DFT results

At the r2SCAN meta-GGA level, Al4MgY5 [P4/mmm] shows a formation energy per atom of -0.38 eV/atom.
At the r2SCAN meta-GGA level, Ag5KS3 [P-62c] shows a formation energy per atom of -0.41 eV/atom.
According to r2SCAN meta-GGA, SnPdNi [P21/m] has a formation energy per atom of -0.30 eV/atom.
According to r2SCAN+rVV10, C11H18Cl3N2NbO2 [P-1] has a formation energy per atom of -0.34 eV/atom.